With PBEsol, we obtain for the point defect Se(N) in CrMo2CN2 (P-6m2, hexagonal) (1 in 8) (remark: doubtful) a D(E) averaged from about 0.4 eV below to about 0.4 eV above E_F of 0.520 states/eV per atom, a spin polarization near E_F of -1.39 %, a net μ_spin per cell of 0.238 μB and a largest on-site spin moment of 2.043 μB.
With LDA, we obtain for the point defect Mo(V) (12-fold site) in V5Sb4 (I4/m, tetragonal) (1 in 15) a D(E) averaged from about 0.4 eV below to about 0.4 eV above E_F of 0.761 states/eV per atom.
With PBEsol, we obtain for the point defect Ta(Ti) (site 1 of 7) in Ti13Nb3 (Amm2, orthorhombic) (1 in 26) a D(E) averaged from about 0.4 eV below to about 0.4 eV above E_F of 1.450 states/eV per atom.
Calculations on a neutral S vacancy (site 2 of 3) in TaMoS3Te (Imm2) (24-atom cell) with rVV10 (remark: doubtful: the cells may differ in a second way, such as a distortion that only some of them made, so their differences needn't come from the stated change) yield a D(E) averaged from about 0.4 eV below to about 0.4 eV above E_F of 0.450 states/eV per atom.
With mTASK, we obtain for Ta4GaGeC2 (P-6m2, hexagonal) a D(E) averaged from about 0.4 eV below to about 0.4 eV above E_F of 0.332 states/eV per atom.
With PBEsol, we obtain for the neutral point defect N(i) in RuFeP2 (Pmc21, orthorhombic) (32-atom cell) a D(E) averaged from about 0.4 eV below to about 0.4 eV above E_F of 0.395 states/eV per atom, a spin polarization near E_F of -7.16 %, a net μ_spin per cell of 0.907 μB and a largest on-site spin moment of 0.417 μB.
With r2SCAN-L, we obtain for CuPd15Ag20 (Cm, monoclinic) a D(E) averaged from about 0.4 eV below to about 0.4 eV above E_F of 0.382 states/eV per atom.
Calculations on TiAu4 (C2/m) with HSE06 yield a D(E) averaged from about 0.4 eV below to about 0.4 eV above E_F of 0.457 states/eV per atom.
With r2SCAN-L, we obtain for the neutral point defect N(i) in CaCu2Al2 (P4/nmm, tetragonal) (30-atom cell) a D(E) averaged from about 0.4 eV below to about 0.4 eV above E_F of 0.429 states/eV per atom.
Calculations on the point defect Ge(Si) (site 3 of 3) in 5H-CaAlSi (1 in 20) with r2SCAN+SOC yield a D(E) averaged from about 0.4 eV below to about 0.4 eV above E_F of 0.317 states/eV per atom.
Calculations on the neutral point defect V(Nb) (site 1 of 3) in Nb5W3 (P4/mmm, tetragonal) (32-atom cell) with PBEsol yield a D(E) averaged from about 0.4 eV below to about 0.4 eV above E_F of 0.966 states/eV per atom.
Calculations on the point defect Cr(Zr) in dizirconium silicide (I4/mcm, tetragonal) (25% Cr) with r2SCAN yield a D(E) averaged from about 0.4 eV below to about 0.4 eV above E_F of 0.589 states/eV per atom, a spin polarization near E_F of 22.72 %, a net μ_spin per cell of 1.877 μB and a largest on-site spin moment of 3.302 μB.